compound; system; theory; remark; result
amorphous Al2O3 between TaN(001) electrodes with 4.8 more O per nm²; mean line of the regular Ta atoms inside the electrode in a stack; r2SCAN ΔSCF; "one small model of the interface; the stack has a lower, rebuilt form"; Ta 4f binding energy relative to gas-phase TaF5 (solid referenced to the Fermi level, gas to the vacuum level) -11.74 eV
TaN(001)/m-HfO2(001)/TaN(001) stack; "Ta atom (bonded to 1 O at 2.21 Å, 5 N at 2.22 to 2.32 Å and 1 Ta at 2.78 Å; in the electrode's outer plane) in a stack"; LAK ΔSCF on r2SCAN geometries; "atoms' shifts narrowly missed their lab check; one small model of the interface; the stack has a lower, rebuilt form"; "Ta 4f binding energy relative to gas-phase TaF5 (solid referenced to the Fermi level, gas to the vacuum level) -11.66 eV; Ta 4f core-level shift (CLS) with respect to the mean line inside the electrode 0.21 eV"
TaN(001)/amorphous SiO2/TaN(001) with an excess of 4.0 O atoms nm⁻²; "Ta atom (bonded to 6 N at 2.14 to 2.26 Å; 4.4 Å into the electrode from the electrode's outer plane) in a stack"; PBEsol ΔSCF on r2SCAN geometries; "atoms' shifts narrowly missed their lab check; one small model of the interface"; "Ta 4f binding energy relative to gas-phase TaF5 (solid referenced to the Fermi level, gas to the vacuum level) -11.36 eV; Ta 4f core-level shift (CLS) with respect to the mean line inside the electrode -0.01 eV; tantalum 4f binding energy shift excluding final-state screening, measured from the average line inside the electrode -0.01 eV; final-state effect on the tantalum 4f binding energy relative to the average inside the electrode 0.00 eV"
TaC(001)/m-HfO2(001)/TaC(001) stack; mean line of the regular Ta atoms inside the electrode in a stack; LAK ΔSCF on r2SCAN geometries; one small model of the interface; Ta 4f binding energy relative to gas-phase TaF5 (solid referenced to the Fermi level, gas to the vacuum level) -11.84 eV
TiN(001)/amorphous Ta2O5/TiN(001) with an excess of 5.2 O atoms nm⁻²; "Ta atom (bonded to 6 O at 1.90 to 2.15 Å and 1 N at 2.81 Å; 2.7 Å into the amorphous Ta2O5 from the electrode's outer plane) in a stack"; PBEsol ΔSCF on r2SCAN geometries; "atoms' shifts narrowly missed their lab check; one small model of the interface; the oxide's binding energies are probably too high"; Ta 4f binding energy relative to gas-phase TaF5 (solid referenced to the Fermi level, gas to the vacuum level) -10.03 eV